strontium magnesium bromide (SrMg₃Br₈) (#166)
functional: hybrid DFT (HSE06)
computed least direct gap: 5.12 eV
computed band gap with spin-orbit coupling: 4.99 eV
computed least direct gap with spin-orbit coupling: 4.99 eV

La-Mg-Sn compound LaMg₆Sn₆ (#71)
functional: DFT (r2SCAN)
states at the Fermi level per eV per atom of its element (La 5d): 0.39
states at the Fermi level per eV per atom of its element (La 4f): 0.14
states at the Fermi level per eV per atom of its element (Sn 5s): 0.037
states at the Fermi level per eV per atom of its element (Sn 5p): 0.51